## AgAuHg$_{2}$S$_{2}$ (space group P$\bar{1}$)
MACE-MPA-0 (machine-learned potential) results
G$_{VRH}$: 5.06 GPa
VRH Young's modulus: 14.01 GPa
VRH Poisson's ratio: 0.385
isotropic aggregate V$_{P}$: 1.827 km/s
transverse sound velocity v$_{t}$ of the polycrystalline aggregate: 0.790 km/s
Debye temperature from elastic constants: 89.35 K

## Ti$_{3}$Ni$_{3}$PtBi$_{4}$ (space group Cm)
SevenNet-0+D3(BJ) (machine-learned potential) results
G$_{VRH}$: 26.51 GPa
VRH Young's modulus: 73.65 GPa
highest Γ-point phonon frequency of the simulation cell: 252.5 cm^-1
mixing energy relative to Ti$_{3}$Pt$_{4}$Bi$_{4}$ and Ti$_{3}$Ni$_{4}$Bi$_{4}$ in the I$\bar{4}$2m structure: 0.161 meV atom⁻¹
VRH Poisson's ratio: 0.389
isotropic aggregate V$_{P}$: 3.782 km/s

## In$_{4}$GaAl$_{3}$Sb$_{8}$ (space group Cm)
PET-OMAD-S+D3(BJ) (machine-learned potential) results
G$_{VRH}$: 22.62 GPa
VRH Young's modulus: 58.96 GPa
VRH Poisson's ratio: 0.304
empirically predicted hardness H$_{V}$: 3.415 GPa

## ordered Cs$_{0.4}$Li$_{0.6}$At (space group C2/m)
PET-MAD-S 1.6 (machine-learned potential) results
remark: doubtful: it relaxed to a cell whose proportions differ from the given one's by over 8%
G$_{VRH}$: 4.07 GPa
VRH Young's modulus: 10.55 GPa
VRH Poisson's ratio: 0.296
isotropic aggregate V$_{P}$: 1.677 km/s
transverse sound velocity v$_{t}$ of the polycrystalline aggregate: 0.903 km/s
Debye temperature from elastic constants: 84.73 K

## GaSnBi (space group I4mm)
PET-OMat-S (machine-learned potential) results
G$_{VRH}$: 3.84 GPa
VRH Young's modulus: 11.22 GPa
elastic tensor component C$_{11}$: 60.47 GPa
elastic tensor component C$_{12}$: 48.12 GPa
elastic tensor component C$_{13}$: 40.00 GPa
elastic tensor component C$_{33}$: 47.53 GPa

## Ca$_{3}$Au$_{3}$PSb$_{2}$ (space group P$\bar{6}$2m)
PET-OMat-S (machine-learned potential) results
G$_{VRH}$: 21.60 GPa
VRH Young's modulus: 57.91 GPa
elastic tensor component C$_{11}$: 100.3 GPa
elastic tensor component C$_{12}$: 49.64 GPa
elastic tensor component C$_{13}$: 42.49 GPa
elastic tensor component C$_{33}$: 80.10 GPa

## Ca$_{2}$Ag$_{6}$Zn (space group P$\bar{3}$m1)
GGA-PBEsol results
G$_{VRH}$: 16.93 GPa
VRH Young's modulus: 47.20 GPa
elastic tensor component C$_{11}$: 104.5 GPa
elastic tensor component C$_{12}$: 54.03 GPa
elastic tensor component C$_{13}$: 64.01 GPa
elastic tensor component C$_{33}$: 94.57 GPa

## RhAg$_{7}$ (space group Fm$\bar{3}$m)
PET-OMAD-S (machine-learned potential) results
G$_{VRH}$: 44.34 GPa
VRH Young's modulus: 119.3 GPa
elastic tensor component C$_{11}$: 161.3 GPa
elastic tensor component C$_{12}$: 112.9 GPa
elastic tensor component C$_{44}$: 66.45 GPa
VRH Poisson's ratio: 0.346

## Cs$_{2}$AgAs (space group Cmcm)
PET-MAD-S 1.6 (machine-learned potential) results
G$_{VRH}$: 9.32 GPa
VRH Young's modulus: 23.79 GPa
VRH Poisson's ratio: 0.277
isotropic aggregate V$_{P}$: 2.445 km/s
transverse sound velocity v$_{t}$ of the polycrystalline aggregate: 1.359 km/s
Debye temperature from elastic constants: 135.3 K

## CoPdNi$_{2}$ (space group P3m1)
MACE-MPA-0 (machine-learned potential) results
G$_{VRH}$: 81.25 GPa
VRH Young's modulus: 213.9 GPa
elastic tensor component C$_{11}$: 325.4 GPa
elastic tensor component C$_{12}$: 162.7 GPa
elastic tensor component C$_{13}$: 112.4 GPa
elastic tensor component C$_{33}$: 325.0 GPa

## HfNbN2 (space group Pbcm)
MACE-MPA-0 (machine-learned potential) results
G$_{VRH}$: 165.9 GPa
VRH Young's modulus: 422.6 GPa
VRH Poisson's ratio: 0.274
isotropic aggregate V$_{P}$: 6.938 km/s
transverse sound velocity v$_{t}$ of the polycrystalline aggregate: 3.874 km/s
Debye temperature from elastic constants: 573.2 K

## Sn$_{6}$Te$_{5}$ (space group C2/m)
PET-OMAD-S (machine-learned potential) results
G$_{VRH}$: 11.39 GPa
VRH Young's modulus: 29.11 GPa
highest Γ-point phonon frequency of the simulation cell: 121.3 cm^-1
VRH Poisson's ratio: 0.278
isotropic aggregate V$_{P}$: 2.347 km/s
transverse sound velocity v$_{t}$ of the polycrystalline aggregate: 1.302 km/s

## Fe6SiGe2 (space group P-62m)
SevenNet-0 (machine-learned potential) results
G$_{VRH}$: 42.74 GPa
VRH Young's modulus: 116.5 GPa
elastic tensor component C$_{11}$: 185.0 GPa
elastic tensor component C$_{12}$: 114.1 GPa
elastic tensor component C$_{13}$: 117.1 GPa
elastic tensor component C$_{33}$: 202.5 GPa

## RuIrCo$_{2}$Zn$_{12}$ (space group Fmm2)
MACE-MPA-0 (machine-learned potential) results
G$_{VRH}$: 38.92 GPa
VRH Young's modulus: 105.0 GPa
highest Γ-point phonon frequency of the simulation cell: 210.7 cm^-1
VRH Poisson's ratio: 0.348
isotropic aggregate V$_{P}$: 4.272 km/s
transverse sound velocity v$_{t}$ of the polycrystalline aggregate: 2.061 km/s

## YMoN$_{3}$ (space group Cmcm)
optPBE-vdW results
G$_{VRH}$: 69.01 GPa
VRH Young's modulus: 178.4 GPa
VRH Poisson's ratio: 0.293

## V2SeS3N6Cl4 (space group P1)
PET-OMat-S+D3(BJ) (machine-learned potential) results
G$_{VRH}$: 7.24 GPa
VRH Young's modulus: 18.28 GPa
highest Γ-point phonon frequency of the simulation cell: 991.1 cm^-1
mixing energy relative to VS$_{2}$N$_{3}$Cl$_{2}$ and VSe$_{2}$N$_{3}$Cl$_{2}$ in the P$\bar{1}$ structure: -2.243 meV atom⁻¹
VRH Poisson's ratio: 0.262

## WPt$_{3}$Ni (space group C2/c)
SevenNet-0 (machine-learned potential) results
G$_{VRH}$: 55.69 GPa
VRH Young's modulus: 155.2 GPa
VRH Poisson's ratio: 0.393
isotropic aggregate V$_{P}$: 4.113 km/s
transverse sound velocity v$_{t}$ of the polycrystalline aggregate: 1.726 km/s
Debye temperature from elastic constants: 237.2 K

## Sc2AsPO6 (space group R3m)
HSE06 results
G$_{VRH}$: 30.16 GPa
VRH Young's modulus: 81.79 GPa
elastic tensor component C$_{11}$: 188.5 GPa
elastic tensor component C$_{12}$: 114.7 GPa
elastic tensor component C$_{13}$: 61.03 GPa
elastic tensor component C$_{33}$: 92.71 GPa

## Co$_{4}$NiIn$_{5}$ (space group P4/mmm)
r²SCAN results
remark: doubtful
G$_{VRH}$: 63.03 GPa
VRH Young's modulus: 162.6 GPa
elastic tensor component C$_{11}$: 184.5 GPa
elastic tensor component C$_{12}$: 105.6 GPa
elastic tensor component C$_{13}$: 99.32 GPa
elastic tensor component C$_{33}$: 183.6 GPa

## Co3PdPtNi3 (space group Fmmm)
PET-OMat-S (machine-learned potential) results
G$_{VRH}$: 91.87 GPa
VRH Young's modulus: 234.9 GPa
highest Γ-point phonon frequency of the simulation cell: 261.6 cm^-1
mixing energy relative to Co$_{3}$Pt$_{2}$Ni$_{3}$ and Co$_{3}$Pd$_{2}$Ni$_{3}$ in the Pmmm structure: -2.919 meV atom⁻¹
VRH Poisson's ratio: 0.279
isotropic aggregate V$_{P}$: 5.168 km/s

## TiWNi$_{2}$Si$_{2}$ (space group P2$_{1}$/m)
SevenNet-0 (machine-learned potential) results
G$_{VRH}$: 51.38 GPa
VRH Young's modulus: 142.2 GPa
VRH Poisson's ratio: 0.384
isotropic aggregate V$_{P}$: 5.628 km/s
transverse sound velocity v$_{t}$ of the polycrystalline aggregate: 2.446 km/s
Debye temperature from elastic constants: 349.3 K

## ZrGe3O8 (space group P2)
GGA-PBEsol results
G$_{VRH}$: 76.48 GPa
VRH Young's modulus: 205.3 GPa
mixing energy relative to GeO$_{2}$ and ZrO$_{2}$ in the Pbcn structure: 37.23 meV atom⁻¹
VRH Poisson's ratio: 0.342
isotropic aggregate V$_{P}$: 7.240 km/s
transverse sound velocity v$_{t}$ of the polycrystalline aggregate: 3.548 km/s

## V$_{4}$Ni$_{5}$ (space group I4/mmm)
PET-OMat-S (machine-learned potential) results
G$_{VRH}$: 66.23 GPa
VRH Young's modulus: 178.7 GPa
elastic tensor component C$_{11}$: 280.8 GPa
elastic tensor component C$_{12}$: 132.1 GPa
elastic tensor component C$_{13}$: 175.6 GPa
elastic tensor component C$_{33}$: 245.0 GPa

## Co2Ni3 (space group I4/mmm)
EAM (force field) results
G$_{VRH}$: 76.35 GPa
VRH Young's modulus: 200.7 GPa
elastic tensor component C$_{11}$: 310.2 GPa
elastic tensor component C$_{12}$: 79.04 GPa
elastic tensor component C$_{13}$: 152.2 GPa
elastic tensor component C$_{33}$: 232.9 GPa
expt.: Co0.4Ni0.6 (alloy, Fm-3m): Young's modulus 199.07 GPa (film, electrodeposited)

## Ta2NbWRu2 (space group Cmmm)
PET-OMAD-S (machine-learned potential) results
G$_{VRH}$: 95.59 GPa
VRH Young's modulus: 253.7 GPa
VRH Poisson's ratio: 0.327
isotropic aggregate V$_{P}$: 5.030 km/s
transverse sound velocity v$_{t}$ of the polycrystalline aggregate: 2.550 km/s
Debye temperature from elastic constants: 338.9 K

## TaPt2Pd (space group Pmmn)
PET-OMAD-S (machine-learned potential) results
G$_{VRH}$: 99.74 GPa
VRH Young's modulus: 265.0 GPa
VRH Poisson's ratio: 0.328
isotropic aggregate V$_{P}$: 4.590 km/s
transverse sound velocity v$_{t}$ of the polycrystalline aggregate: 2.320 km/s
Debye temperature from elastic constants: 312.8 K

## Zn$_{4}$Si$_{3}$GeO$_{12}$ (space group P$\bar{1}$)
rigid-ion Morse (force field) results
G$_{VRH}$: 117.4 GPa
VRH Young's modulus: 302.0 GPa
highest Γ-point phonon frequency of the simulation cell: 929.5 cm^-1
mixing energy relative to ZnGeO$_{3}$ and ZnSiO$_{3}$ in the Pnma structure: 3.321 meV atom⁻¹
VRH Poisson's ratio: 0.286
isotropic aggregate V$_{P}$: 8.225 km/s

## SrSn5Te6 (space group C2/m)
SevenNet-0 (machine-learned potential) results
G$_{VRH}$: 20.49 GPa
VRH Young's modulus: 51.99 GPa
VRH Poisson's ratio: 0.269
isotropic aggregate V$_{P}$: 3.324 km/s
transverse sound velocity v$_{t}$ of the polycrystalline aggregate: 1.870 km/s
Debye temperature from elastic constants: 190.9 K

## Ni$_{5}$Cu$_{2}$ (space group C2/m)
EAM (force field) results
G$_{VRH}$: 80.75 GPa
VRH Young's modulus: 208.2 GPa
highest Γ-point phonon frequency of the simulation cell: 288.8 cm^-1
VRH Poisson's ratio: 0.289
isotropic aggregate V$_{P}$: 5.517 km/s
transverse sound velocity v$_{t}$ of the polycrystalline aggregate: 3.004 km/s

## MgIrP (space group Pnma)
PET-OMat-S (machine-learned potential) results
G$_{VRH}$: 53.05 GPa
VRH Young's modulus: 142.1 GPa
VRH Poisson's ratio: 0.340
isotropic aggregate V$_{P}$: 4.901 km/s
transverse sound velocity v$_{t}$ of the polycrystalline aggregate: 2.416 km/s
Debye temperature from elastic constants: 326.9 K

## CaMgAg4Au (space group I-4m2)
PET-OMAD-S (machine-learned potential) results
G$_{VRH}$: 28.49 GPa
VRH Young's modulus: 76.38 GPa
elastic tensor component C$_{11}$: 114.5 GPa
elastic tensor component C$_{12}$: 69.33 GPa
elastic tensor component C$_{13}$: 50.83 GPa
elastic tensor component C$_{33}$: 148.2 GPa

## TiCu$_{8}$ (space group I4/mmm)
EAM (force field) results
G$_{VRH}$: 27.84 GPa
VRH Young's modulus: 75.27 GPa
elastic tensor component C$_{11}$: 150.0 GPa
elastic tensor component C$_{12}$: 33.15 GPa
elastic tensor component C$_{13}$: 76.42 GPa
elastic tensor component C$_{33}$: 93.04 GPa